First-principles data

PBEsol on HSE06 geometries predicts that a complex of lanthanum substituting for hafnium and lanthanum substituting for hafnium in baddeleyite-type HfO2 (charge -1, spin 1/2, about C1 symmetry, nucleus: O with 3 Hf at 2.05 to 2.17 Å, 2.8 Å from the atom with the most spin) (remark: this charge is never the stable one) has an isotropic ¹⁷O hyperfine coupling a of -5.80 MHz, an axial ¹⁷O hyperfine coupling b (A∥ = a + 2b) of -7.94 MHz, a quadrupole coupling eQVzz/h of ¹⁷O of 1.10 MHz and a net spin on the atom (in its Voronoi cell) of 0.050 electrons. HSE06 gives La on Zr's site next to a vacancy of O in monoclinic ZrO2 (space group P21/c) (in its lowest form at each charge) (remark: not checked against measurements) a change in formation energy at a hydrostatic volume change of -1.5% (charge +1, Fermi level at the valence band top) of 144 meV, a change in formation energy at a hydrostatic volume change of +1.5% (charge +1, Fermi level at the valence band top) of -172 meV, a change in formation energy at -2% biaxial strain in the (001) plane (charge +1, Fermi level at the valence band top) of 128 meV, a change in formation energy at +2% biaxial strain in the (001) plane (charge +1, Fermi level at the valence band top) of -254 meV, a change in formation energy at -1% strain under uniaxial stress along [100] (charge +1, Fermi level at the valence band top) of 0 meV and a change in formation energy at +1% strain under uniaxial stress along [100] (charge +1, Fermi level at the valence band top) of -13 meV. r2SCAN with half a core hole predicts that an O atom (neighbours Ga at 1.95 Å (which has 5 O), In at 2.08 Å (5 O), In at 2.09 Å (6 O), Ga at 2.27 Å (5 O)) in amorphous In-Ga-O with In:Ga = 1:5 (defect-free, quenched sample 1, 1 eV broadening, energy scale calibrated to ZnO's measured peak) (remark: such values missed their lab check; a learned potential made the glass) has an onset of the O K-edge absorption (where the cross-section reaches 0.25 Mb) of 532.01 eV, a centroid of the O K-edge absorption (over 528 to 548 eV) of 539.08 eV, a peak energy of the O K-edge absorption (1st of 3 peaks) of 534.2 eV, a peak energy of the O K-edge absorption (2nd of 3 peaks) of 540.1 eV and a peak energy of the O K-edge absorption (3rd of 3 peaks) of 542.3 eV. r2SCAN predicts that C on Si's site next to C on Si's site in 4H-SiC (space group P63mc) (4H polytype, charge +1, C1 symmetry, local vibrational mode: the 3rd highest of 5, mostly of atoms other than the defect's C and C, in a phonon gap) (remark: its lab check passed, but had no case like this) has a harmonic wavenumber of 709 cm-1 and a harmonic wavenumber (¹³C in place of ¹²C at both of the defect's C) of 708 cm-1. HISS predicts that a complex of carbon substituting for silicon and aluminum substituting for silicon in alpha-quartz SiO2 (space group P3_221) (net spin 1 μB at charge 0 and 0 μB at charge -1) (remark: such values missed their lab check) has a vertical emission energy if radiative (electron capture at charge 0) of 3.57 eV, a vertical photoionization energy (electron release from charge -1) of 8.23 eV, a vertical emission energy if radiative (hole capture at charge -1) of 0.74 eV and a vertical photoionization energy (hole release from charge 0) of 5.41 eV. RPBE ΔSCF on r2SCAN+rVV10 geometries gives a Cl atom (bonded to 4 Cu of the surface) of reacted SiHCl3 (split into Cl2HSi (on Cu) and Cl (on Cu)) on uncovered (100) face of copper (coverage 0.99 per nm²) (remark: its lab check passed, but had no case like this; other products may be lower) a core-level Cl 2p3/2 binding energy (from the Fermi level, calibrated to one measured line) of 198.67 eV. DD-r2SCAN predicts that Li on Ga's site next to Zn on Ga's site in wurtzite GaN (space group P63mc) (net spin 1 μB at charge 0 and 2 μB at charge -1, in a metastable form at charge -1) (remark: from an extrapolated curve; such barriers missed their lab check, and real ones can be far lower) has a classical capture barrier from the configuration-coordinate curves (electron capture at charge 0) of 0.04 eV, a Marcus capture barrier (electron capture at charge 0) of 0.03 eV, a classical capture barrier from the configuration-coordinate curves (hole capture at charge -1) of 1.55 eV and a Marcus capture barrier (hole capture at charge -1) of 0.93 eV. optB86b-vdW on r2SCAN geometries gives iridium substituting for aluminum in cubic OsAl (space group Pm-3m) (rich limits set by the pure elements or spontaneous vacancies, ignoring other compounds) (remark: not checked against measurements) a solution energy (Os-rich, Ir from bulk Ir) of 1.34 eV and a solution energy (Al-rich, Ir from bulk Ir) of 2.08 eV. PBEsol ΔSCF on r2SCAN+rVV10 geometries predicts that an O atom (in O4Ru; bonded to Ru, and to Si of the surface; O-Ru 2.04 Å, O-surface Si 1.60 Å; one of 2 alike) of reacted RuO4 (inserted into a surface Si-Si bond) on Si(100)-p(2×2) (clean, buckled dimers) (coverage 0.85 per nm²) (remark: not checked against measurements; other products may be lower) has a core-level O 1s binding-energy shift (relative to O bonded to Ru in gaseous RuO4) of -4.64 eV. r2SCAN+rVV10 gives hexagonal C (space group P6_3/mmc) (graphitic structure, in shear on (10-10) along [-12-10], other stresses relaxed) (remark: past the first instability in r2SCAN+rVV10) a true shear stress (at 1.4% shear strain) of 6.44 GPa, a true shear stress (at 3.5% shear strain) of 16.1 GPa, a true shear stress (at 7% shear strain) of 31.9 GPa, a true shear stress (at 10.5% shear strain) of 47.3 GPa, a true shear stress (at 14% shear strain) of 62.1 GPa and a true shear stress (at 17.5% shear strain) of 76.0 GPa. LAK on r2SCAN geometries gives an O atom (bonded to 1 In, 1 Ga and 2 Zn; to 1 Ga and 2 Zn without the defect; 2.94 Å from the defect) at interstitial H (charge -1; as H on metal; nearest metals Zn at 1.6 Å, In at 2.0 Å, Zn at 2.4 Å, Zn at 2.6 Å and Zn at 3.2 Å) in amorphous In-Ga-Zn-O (In:Ga:Zn = 5:1:6) (remark: such values missed their lab check; a learned potential made the glass; usually not the lowest form at this charge; includes a lasting rearrangement of the glass) a quadrupole coupling C_Q of ¹⁷O of 2.10 MHz. r2SCAN molecular dynamics gives the recoil ejection of O from the surface of Ru(0001), with a quarter layer of O in hcp hollows (2×2) (kick 25° from the outward normal at a random open azimuth to the O atom, which has 3 O-Ru bonds to the surface and is outermost, 1.01 nm² cell at 0 K, one trajectory after a recoil of 7.612 eV) a rise of the O (at 6.8 fs) of 0.56 Å, a rise of the O (at 13.69 fs) of 1.02 Å, a rise of the O (at 25.16 fs) of 1.56 Å, a rise of the O (at 38.81 fs) of 2.02 Å and a rise of the O (at 59.79 fs) of 2.54 Å. r2SCAN molecular dynamics predicts that a recoiling Sb atom in GaSb (space group F-43m) (bonded to 4 Ga, 144-atom cell at 0 K, kicked along [0.32 -0.48 1], 26° from pointing at a bonded neighbour, on a line that passes 1.2 Å from the Ga atom 2.4 Å ahead, one trajectory after a recoil of 11.9 eV) has a potential energy over the perfect crystal's (at 78.66 fs) of 6.05 eV, a potential energy over the perfect crystal's (at 116.44 fs) of 8.27 eV, a potential energy over the perfect crystal's (at 171.16 fs) of 9.50 eV, a potential energy over the perfect crystal's (at 261.16 fs) of 9.15 eV, a potential energy over the perfect crystal's (at 388.66 fs) of 8.37 eV and a potential energy over the perfect crystal's (at 576.16 fs) of 7.66 eV. RPBE//rev-vdW-DF2 gives MoCp2Cl2 adsorbed on Mo(110) precovered with 11.4 Si per nm² (1.75 nm² cell) (remark: the same calculation in rev-vdW-DF2 missed its lab check on clean surfaces; the surface itself rearranges) an adsorption energy (negative if bound) of 0.15 eV. HSE06 on r2SCAN geometries predicts that an O atom (bonded to 2 In and 1 Ga; 3.47 Å from the defect) at an O vacancy holding one H (charge +1; as H on metal; the missing O was bonded to 1 In, 1 Ga and 1 Zn; nearest metals Ga at 1.7 Å, In at 2.3 Å, Zn at 2.4 Å, In at 3.3 Å and Zn at 3.3 Å) in amorphous In-Ga-Zn-O (In:Ga:Zn = 2:1:2) (remark: such values missed their lab check; a learned potential made the glass) has a quadrupole coupling C_Q of ¹⁷O of 4.92 MHz. DD-r2SCAN predicts that antimony substituting for indium in zinc-blende InP (space group F-43m) (net spin 0 μB at charge +2 and 1 μB at charge +1) (remark: such values missed their lab check) has a relaxation energy (charge +2, from the geometry of charge +1) of 0.28 eV, a Huang Rhys factor (charge +2, from the geometry of charge +1) of 11, an effective phonon energy (charge +2, along the +2/+1 configuration coordinate) of 25 meV, a relaxation energy (charge +1, from the geometry of charge +2) of 0.28 eV, a Huang Rhys factor (charge +1, from the geometry of charge +2) of 11 and an effective phonon energy (charge +1, along the +2/+1 configuration coordinate) of 24 meV.